First-principles data

TiAl2 in Cmmm, -1.2% uniaxial strain along [100] by MEAM (force field) (remark: without LO-TO splitting) → highest zone-center phonon 379 cm-1
YScGaN3 in P3m1, no. 156 by SevenNet-l3i5 (machine-learned potential) (remark: without LO-TO splitting) → highest zone-center phonon 612 cm-1
Ga4PBi2Sb in I-42m, no. 121 by PBE+D3(BJ) (remark: without LO-TO splitting) → highest zone-center phonon 327 cm-1
BaSrNiSbO6 in F-43m, no. 216 by MACE-MPA-0 (machine-learned potential) (remark: without LO-TO splitting) → highest zone-center phonon 661 cm-1
InGaPAs in R3m, no. 160, +1.5% uniaxial strain along [0001], other dimensions held by r2SCAN meta-GGA (remark: without LO-TO splitting) → highest zone-center phonon 314 cm-1
W2MoC3Si3 in I4mm, no. 107 by PET-MAD-S 1.6 (machine-learned potential) (remark: without LO-TO splitting) → highest zone-center phonon 1125 cm-1
C11b NbSi2 in I4/mmm, no. 139 by r2SCAN meta-GGA (remark: without LO-TO splitting) → highest zone-center phonon 329 cm-1
SnO in Pmn21, no. 31 by PBE+D3(BJ) (remark: without LO-TO splitting) → highest zone-center phonon 463 cm-1
Sc3InN4 in Pm-3m, no. 221 by PET-MAD-S 1.6 (machine-learned potential) (remark: without LO-TO splitting) → highest zone-center phonon 528 cm-1
CaSrZr2O6 in Cmmm, no. 65 by SevenNet-0+D3(BJ) (machine-learned potential) (remark: without LO-TO splitting) → highest zone-center phonon 762 cm-1
Cs2TlFeF6 in Fm-3m, no. 225 by PET-OMat-S (machine-learned potential) (remark: without LO-TO splitting) → highest zone-center phonon 478 cm-1
Hf2TiC2N in P-3m1, no. 164 by MACE-MPA-0 (machine-learned potential) (remark: without LO-TO splitting) → highest zone-center phonon 603 cm-1